hexagonal CdBr2(0001) [4H polytype]/cubic Mg3P2(110) interface
functional: r²SCAN+rVV10
work of separation: 0.20 J/m²
shortest nearest-neighbor distance across the interface: 3.02 Å
interfacial dipole: -0.36 eV

Zn0.625Hg0.375Se/Mg0.5625Hg0.4375Se heterojunction on a (001) InP substrate
functional: HSE06 + SOC
conduction band offset (Mg0.5625Hg0.4375Se relative to Zn0.625Hg0.375Se): 0.118 eV
valence band offset (Zn0.625Hg0.375Se relative to Mg0.5625Hg0.4375Se): 0.322 eV
calculated E_g(Zn0.625Hg0.375Se): 1.094 eV
calculated E_g(Mg0.5625Hg0.4375Se): 1.535 eV